* interstitial O near the interface of monoclinic HfO2(001) on amorphous SiO2, 0.1 Å into the monoclinic HfO2 from interface 1, bonded to 1 O at charge +2, bonded to 2 Si at charge -2: TASK (remark: one site in one model; a metastable level in HSE06; includes a wider rearrangement of the stack; the defect moves or rebonds away from this site; not converged with the cell's size; its depth differs with its charge; the same calculation in HSE06 missed its lab check) trap energy above the monoclinic HfO<sub>2</sub> valence band, +2/+1 transition 2.83 eV, trap energy above the monoclinic HfO<sub>2</sub> valence band, +1/0 transition 1.12 eV, trap energy above the monoclinic HfO<sub>2</sub> valence band, 0/-1 transition 0.39 eV